Calculated properties

When Ca2Cd6SiGe (space group No. 99) is calculated with rSCAN (remark: doubtful: it includes the strain energy of another functional's geometry), the enthalpy of mixing ΔH_mix from the P4/nmm end members CaCd3Si and CaCd3Ge is 0.372 meV/atom.